Simulation summary

bare Cu(111), ordered monolayer of the phosphonic acid C8H19O3P (R-PO(OH)2 → RPO3* + H2, R = octyl), 3.64 molecules per nm², 1 per cell
functional: BEEF-vdW on rev-vdW-DF2 geometries
remark: not checked against measurements
grafting energy per molecule from the vapour onto the ungrafted surface (favourable when negative): -0.36 eV
bare-substrate work function: 4.99 eV

bare Mo(110), ordered monolayer of the amine C4H11N (R-NH2 → RNH2*, R = butyl), 3.58 molecules per nm², 1 per cell
functional: BEEF-vdW on rev-vdW-DF2 geometries
remark: not checked against measurements
grafting energy per molecule from the vapour onto the ungrafted surface (favourable when negative): -0.99 eV
bare-substrate work function: 4.79 eV

clean Ru(0001), ordered monolayer of the phosphonic acid C12H24F3O3P (R-PO(OH)2 → RPO3H* + ½ H2, R = 12,12,12-trifluorododecyl), coverage 4.54 molecules nm⁻², 2 per surface cell
functional: BEEF-vdW on rev-vdW-DF2 geometries
remark: not checked against measurements
grafting energy per molecule from the vapour onto the ungrafted surface (favourable when negative): -2.23 eV
bare-substrate work function: 5.23 eV

pristine (001) facet of monoclinic-phase HfO₂, ordered monolayer of the phosphonic acid C12H11O3P (R-PO(OH)2 → RPO3H* + H*, R = biphenyl-4-yl, H* on a surface anion), coverage 2.53 molecules nm⁻², 2 per surface cell
functional: optB88-vdW on rev-vdW-DF2 geometries
remark: not checked against measurements; protons moved, so the layer isn't quite the equation's product; includes a rearrangement of the surface
grafting energy per molecule from the vapour onto the ungrafted surface (favourable when negative): -4.62 eV

bare α-Al₂O₃(0001) slab, ordered monolayer of the phosphonic acid C6H7O3P (R-PO(OH)2 → RPO3H* + H*, R = phenyl, H* on a surface anion), coverage 2.56 molecules nm⁻², 1 per surface cell
functional: optB88-vdW on rev-vdW-DF2 geometries
remark: not checked against measurements; protons moved, so the layer isn't quite the equation's product; includes a rearrangement of the surface
grafting energy per molecule from the vapour onto the ungrafted surface (favourable when negative): -4.88 eV

bare monoclinic WO3(001), ordered monolayer of the thiol C11H24S (R-SH → RS* + H*, R = undecyl, H* on a surface anion), 1.84 molecules per nm², 1 per cell
functional: BEEF-vdW on rev-vdW-DF2 geometries
remark: not checked against measurements; protons moved, so the layer isn't quite the equation's product
grafting energy per molecule from the vapour onto the ungrafted surface (favourable when negative): -1.21 eV

clean W(110), ordered monolayer of the carboxylic acid C12H24O3 (R-COOH → RCOO* + ½ H2, R = 11-hydroxyundecyl), coverage 3.54 molecules nm⁻², 1 per surface cell
functional: r2SCAN+rVV10 on rev-vdW-DF2 geometries
remark: not checked against measurements; a carboxylate has bent over, and binds through its carbon too
grafting energy per molecule from the vapour onto the ungrafted surface (favourable when negative): -3.36 eV

uncoated TiN(100) substrate, ordered monolayer of the carboxylic acid C3H6O2 (R-COOH → RCOO* + ½ H2, R = ethyl), coverage 3.74 molecules nm⁻², 1 per surface cell
functional: BEEF-vdW on rev-vdW-DF2 geometries
remark: not checked against measurements
grafting energy per molecule from the vapour onto the ungrafted surface (favourable when negative): -2.16 eV
bare-substrate work function: 3.15 eV